C7H19Cl2N3OPtS (Cc)
functional: r2SCAN+rVV10 shifted to the HSE06 gap
n_∞: 1.69
high-frequency relative permittivity: 2.86
RI at 589 nm: 1.72
long-wavelength birefringence: 0.095
589 nm birefringence: 0.108
Abbe no.: 32

KNaPuBr₆ (P3̄1c)
functional: r2SCAN+rVV10 shifted to the HSE06 gap
n_∞: 1.81
high-frequency relative permittivity: 3.26
RI at 589 nm: 1.90
long-wavelength birefringence: 0.043
589 nm birefringence: 0.086
photon energy hν at the 1 per micron onset of direct absorption: 2.29 eV